monoclinic ordered GaP$_{0.125}$As$_{0.875}$ (Cm, monoclinic) by r²SCAN -> volume 22.6 Å³/atom
orthorhombic tridymite (SiO$_2$) (C222$_1$, orthorhombic), (110) facet, 4.4 Å film by PBEsol+D3(BJ) -> electron affinity 2.76 eV; vs expt.: SiO2 (amorphous): electron affinity = 0.9 eV (300 K, approximate)
hexagonal LiMg$_2$ (P6$_3$/mmc, hexagonal), (0001) facet, 22.7 Å film by GGA-PBE -> mean distance to the nearest neighbour 3.082 Å, distance between the film's outermost nuclei 20.26 Å, shortest distance between two atoms 3.063 Å
trigonal ordered Cd$_{0.5}$Zn$_{0.5}$Te (P3m1, trigonal), (11-20) facet, 11.0 Å film by PET-OMAD-S (machine-learned potential) -> surface energy 0.22 J/m2